First-principles data

a collision-limit estimate on ωB97M(2)//PBE0-D3(BJ) run on the gas-phase reaction AsCl2(NEtMe) → AsCl2 + NEtMe (remark: not checked against measurements) finished: common logarithm of an upper bound on the high-pressure-limit rate constant in s⁻¹ at 200 °C = -9.0, common logarithm of an upper bound on the high-pressure-limit rate constant in s⁻¹ at 300 °C = -4.0, common logarithm of an upper bound on the high-pressure-limit rate constant in s⁻¹ at 400 °C = -0.5